DFT results

Q: What does r2SCAN+D4+SOC give for a 2D form of MgBrAt [#12] (2-layer stack)?
A: The cleavage energy Ecl is 0.2 J m-2.